Computed values

| crystal | space group | system | theory | remark | result |
|---|---|---|---|---|---|
| ZB GaAs | - | platinum-on-gallium substitution (Pt_Ga), charge +1, spin 1, about Cs symmetry, nucleus: Pt with 4 As at 2.42 to 2.44 Å, part of the defect and with the most spin | PBEsol on HSE06 geometries | transition-metal guests' couplings missed their lab check; the ground state is unsure; sensitive to the k-mesh; the orbital term is left out, and may be large | ¹⁹⁵Pt dipolar hyperfine constant A_dip (A∥ = A_iso + 2A_dip) -80.7 MHz |
| AlTi2C | P63/mmc, no. 194 | bismuth-on-titanium substitution (Bi_Ti) | r2SCAN meta-GGA | not checked against measurements | solution energy of Bi relative to bulk Bi and bulk Ti 5.01 eV |
| Al-terminated NiAl(100) surface with one Al atom at 5.7 Å depth replaced by W | - | - | rev-vdW-DF2 | - | vertical position of W above the clean surface's outermost atoms -5.70 Å; deviation of the tungsten atom from the regular lattice position 0.02 Å; r(W–nearest Ni) 2.50 Å; r(W–nearest Al) 2.89 Å; q_Bader(W) 0.33 e; maximum displacement of the host atoms 0.06 Å |
| perovskite (BaTiO3)_8 containing 6 Ba-site Sr and 6 Ti-site Hf | - | single SQS cell, no applied stress, Cc space group | r2SCAN+rVV10 | not checked against measurements | avg. bond distance for Ba 2.855 Å; minimum first-shell bond length R_min of Ba 2.661 Å; effective CN of Ba atoms 10.7; maximum displacement of barium atoms from their ideal sites 0.06 Å; avg. bond distance for Sr 2.748 Å; minimum first-shell bond length R_min of Sr 2.527 Å |
| bare Mo(110) | - | band of the rock of CH3 bonded to C (mixed with the wag of CH2 bonded to C and Zn; the 2nd highest in wavenumber of 5 such; one mode per cell) at the reacting site after the step ZnEt2 → ZnEt* + Et*, 1.1 nm² cell | rev-vdW-DF2 | such values missed their lab check in r2SCAN+rVV10; the product may have lower forms | ω_harm 1109 cm⁻¹ |
| AlH3F adsorbed on Al-terminated D023-ZrAl3(110) | - | - | rev-vdW-DF2 | - | net QTAIM charge on the adsorbate -1.47 e; ΔΦ upon adsorption (1 adsorbate per 1.47 nm²) 0.20 eV; highest harmonic vibrational frequency of the adsorbate 1883 cm⁻¹ |
| clean GaSb(110) surface | - | reaction H2Se(g) → SeH* + H* (dissociative adsorption; SeH goes to the Ga atom and H to the Sb atom) at two bonded surface atoms (bare Ga and bare Sb), 1.58 nm² surface cell | HSE06-D3(BJ)//r2SCAN+rVV10 | r2SCAN+rVV10 missed its lab check on barriers | energy barrier measured from the adsorbed state 0.91 eV; transition state energy with respect to the isolated reactants -0.06 eV; energy barrier of the reverse step 1.06 eV |
| tungsten (110) surface with a half-monolayer (2×1) oxygen overlayer in threefold hollow sites, after adsorption of 10.6 fluorine atoms per square nanometer | - | removal of one surface atom as WO2F2(g), 1.13 nm² surface cell | RPBE//r2SCAN+rVV10 | not checked against measurements; a rebuilt layer, which a real surface needn't reach; an upper bound | minimum removal energy over the sites sampled, any ligands coming from the surface 2.36 eV |
| a-InGaZnO (In:Ga:Zn = 2:1:2) | - | O atom (bonded to 2 In and 2 Zn; to 2 In, 1 Ga and 1 Zn without the defect; 2.41 Å from the defect) at an O vacancy (charge 0; the missing O was bonded to 1 In and 3 Zn; nearest metals Zn at 1.5 Å, In at 1.9 Å, Zn at 2.3 Å, Zn at 2.5 Å and Zn at 3.7 Å) | r2SCAN meta-GGA | not checked against measurements; a learned potential made the glass; with the core hole its sign may differ | O 1s XPS binding energy shift (initial-state approximation) referenced to the mean of all O sites in the defect-free film -0.49 eV; initial-state ΔBE(O 1s) vs. the same atom without the defect -0.26 eV |
| gas-phase conversion of the N,N'-dimethylacetamidinate complex Rh(Me-amd)(CO) to RhH(Me-amd)F(CO) by oxidative addition of HF | - | Me-amd: N,N'-dimethylacetamidinate | PW6B95-D3(BJ)//ωB97X-D3(BJ) | the same calculation in ωB97M-V missed its lab check on transition metals' reaction enthalpies | ΔHr(T = 298 K) -52.8 kJ mol⁻¹ |
| PbZrO3 | Pbam | Ru on Zr's site, in the growth that favours it most, with chemical potentials relative to the elements of 0 eV for Ru and -7.58 eV for Zr | r2SCAN with HSE06 band edges | not checked against measurements | defect formation energy ΔHD,q (q = -2, EF = EV) 5.57 eV; defect formation energy ΔHD,q (q = -3, EF = EV) 9.44 eV; defect formation energy ΔHD,q (q = -4, EF = EV) 12.35 eV; midgap formation energy 0.53 eV |
| gas-phase reaction CH3CH2N(CH3)CH3 → HN(CH3)2 + C2H4 | - | - | transition-state theory on PBE0-D3(BJ) with Lindemann falloff | the same calculation in ωB97M-V missed its lab check on main-group rates | base-10 logarithm of the reaction rate constant in s⁻¹ at 300 °C in N2 at 100 Pa -11.1 |
| interstitial H in amorphous In-Zn oxide (In:Zn = 2:1) | - | 168-atom sample no. 7 | HISS + transition-state theory with r2SCAN prefactors | a learned potential made the glass; the activation energy is too high, to judge by measurements | log10(D [cm²/s]) (q = +1, T = 100 °C) -18.5 |
| gas-phase formation of SiH3SCH3 and HN(CH3)2 from SiH3N(CH3)2 and CH3SH by protonolysis | - | - | ωB97M-V//ωB97X-D3(BJ) | - | Eckart tunnelling correction κ for the highest-energy TS at 100 °C 1.2; Eckart tunnelling correction κ for the highest-energy TS at 200 °C 1.1; Eckart tunnelling correction κ for the highest-energy TS at 300 °C 1.1; Eckart tunnelling correction κ for the highest-energy TS at 400 °C 1.1 |
| monoclinic HfO2 | P21/c | Nb on Hf's site next to interstitial H, net spin 0 μB at charge +2 and 1 μB at charge +1, in a metastable form at charge +1 | r2SCAN meta-GGA | the pair isn't bound at some charges | configuration coordinate displacement ΔQ for the +2/+1 transition 1.29 amu^½ Å; ΔR_max between charge states +2 and +1 0.11 Å |
| alpha-quartz SiO2 | P3221, no. 154 | germanium–tin defect pair (Ge_Si–Sn_Si), charge -1, spin 1/2, about C1 symmetry, nucleus: O with 1 Si at 1.59 Å and 1 Sn at 2.02 Å, 2.02 Å from the atom with the most spin | PBEsol on HSE06 geometries | a lower, rearranged state exists; the sign means little, as η is near 1 | ¹⁷O quadrupole coupling constant 3.65 MHz |